Simulation summary

Q: What does DFT-r2SCAN give for Al incorporated on the In sublattice (AlIn) in NaCl-type InTe (1-in-16 replacement)?
A: The N(E) within ~0.4 eV of EF is 0.426 states/eV per atom.

Q: What does r2SCAN+SOC give for TiNb7Al4C4 [P3m1]?
A: The N(E) within ~0.4 eV of EF is 0.355 states/eV per atom.

Q: What does DFT-PBEsol give for O incorporated on the B sublattice (OB) (9-fold site) in Ta3B4 [Immm] (1-in-20 replacement)?
A: The N(E) within ~0.4 eV of EF is 0.268 states/eV per atom.

Task: estimate the BEEF-vdW result for a neutral vacancy on the Ga sublattice (VGa) (9-fold site) in Ag6InGa8 [R-3] (30-atom supercell).
Answer: N(E) within ~0.4 eV of EF 0.316 states/eV per atom

Task: estimate the HISS result for a sheet of GeSbTe3.
Answer: N(E) within ~0.4 eV of EF 0.414 states/eV per atom

Task: estimate the DFT-PBEsol result for Rh incorporated on the Ru sublattice (RhRu) in layered perovskite Sr2RuO4 [I4/mmm] (1-in-5 replacement).
Answer: N(E) within ~0.4 eV of EF 0.451 states/eV per atom, spin polarization around the Fermi energy 1.03 %, total magnetic moment per cell 1.822 Bohr magnetons and largest on-site spin moment 0.234 Bohr magnetons

Task: estimate the DFT-r2SCAN result for Ca incorporated on the Mg sublattice (CaMg) in Mg3Y3Au2Al [P31m] (1-in-9 replacement).
Answer: N(E) within ~0.4 eV of EF 0.586 states/eV per atom

Q: What does DFT-r2SCAN give for TiMoMn4 [F-43m]?
A: The N(E) within ~0.4 eV of EF is 1.345 states/eV per atom.

Q: What does rSCAN give for ordered Nb3Al0.5Ga0.5 [Pm-3]?
A: The N(E) within ~0.4 eV of EF is 1.185 states/eV per atom and the mixing energy relative to Nb3Al and Nb3Ga in the Pm-3n structure is -4.149 meV per atom.

Task: estimate the DFT-r2SCAN result for a neutral vacancy on the Ca sublattice (VCa) in CaRh2Ge2 [P4/nmm] (30-atom supercell).
Answer: N(E) within ~0.4 eV of EF 0.426 states/eV per atom

Q: What does DFT-HSE06 give for S substituting for N in Zr4RuN2 [Cmcm] (1 in 8)?
A: The N(E) within ~0.4 eV of EF is 0.358 states/eV per atom.

Q: What does r2SCAN+rVV10 give for Sn incorporated on the Ta sublattice (SnTa) in γ′-TaCo3 (1-in-8 replacement)?
A: The N(E) within ~0.4 eV of EF is 0.865 states/eV per atom.

Task: estimate the r2SCAN+SOC result for a neutral Pt vacancy (4-fold site) in Sr2Pt3AuGe4 [P-4m2] (30-atom cell).
Answer: N(E) within ~0.4 eV of EF 0.408 states/eV per atom

Q: What does r2SCAN+D3(BJ) give for Sb incorporated on the Se sublattice (SbSe) in K2Sc2Bi2Se [I4/mmm] (1-in-5 replacement)?
A: The N(E) within ~0.4 eV of EF is 0.252 states/eV per atom.

Q: What does DFT-PBEsol give for In incorporated on the Zn sublattice (InZn) (site 2 of 3) in Y6Zn5Sn [C2/m] (1-in-10 replacement)?
A: The N(E) within ~0.4 eV of EF is 0.735 states/eV per atom.

Task: estimate the r2SCAN+rVV10 result for a neutral S-on-As antisite defect (SAs) in Sn4AsSeS2 [P2/m] (32-atom supercell).
Answer: N(E) within ~0.4 eV of EF 0.282 states/eV per atom

Task: estimate the DFT-r2SCAN result for Pd incorporated on the Rh sublattice (PdRh) (11-fold site) in ZrRh5Si [P4/mmm] (1-in-20 replacement).
Answer: N(E) within ~0.4 eV of EF 0.779 states/eV per atom

Q: What does DFT-r2SCAN give for V2MnMo [P4/mmm]?
A: The N(E) within ~0.4 eV of EF is 0.579 states/eV per atom.

Task: estimate the BLYP result for SrCuO2 [Cmcm].
Answer: N(E) within ~0.4 eV of EF 0.163 states/eV per atom

Q: What does DFT-PBEsol give for a neutral Ga vacancy in Mn3Ir4Ga [Pmmm] (32-atom cell) (remark: doubtful)?
A: The N(E) within ~0.4 eV of EF is 0.716 states/eV per atom, the spin polarization around the Fermi energy is 7.06 %, the total magnetic moment per cell is 13.15 Bohr magnetons and the largest on-site spin moment is 2.941 Bohr magnetons.

Task: estimate the r2SCAN+SOC result for a neutral vacancy on the Ta sublattice (v_Ta) in TaV2 [P63/mmc] (36-atom supercell).
Answer: N(E) within ~0.4 eV of EF 1.059 states/eV per atom

Task: estimate the DFT (LDA) result for Pd3Mg [Fmmm].
Answer: N(E) within ~0.4 eV of EF 0.826 states/eV per atom

Q: What does r2SCAN+rVV10 give for Sc3ZrCo8 [R3m]?
A: The N(E) within ~0.4 eV of EF is 1.247 states/eV per atom.

Task: estimate the DFT-r2SCAN result for a neutral Pd-on-Sn antisite defect (PdSn) in Pd2CuSn [P4/mmm] (32-atom supercell).
Answer: N(E) within ~0.4 eV of EF 0.324 states/eV per atom